Calculated properties

Q: What does PET-OMAD-S (machine-learned potential) give for MgLi2SnS4 [P-42m]?
A: The c44 is 21.93 GPa, the polycrystalline Poisson's ratio ν (Hill average) is 0.307, the vL (polycrystal) is 4.824 km s⁻¹, the transverse sound velocity vt of the polycrystalline aggregate is 2.547 km s⁻¹ and the Debye temperature (elastic) is 303.8 K.

Q: What does DFT (r2SCAN) give for HfFe5 [F-43m] (+2% biaxial strain in the (001) plane)?
A: The average DOS within approximately ±0.2 eV of the Fermi level is 0.365 states/eV per atom, the spin polarization near EF is -21.30 %, the largest single-site spin moment (m_max) is 3.073 μB, the orbital magnetic moment μL of the most magnetic species is 0.044 μB, the strain energy is 9.401 meV atom⁻¹ and the average in-plane stress (tensile positive) is 5.419 GPa.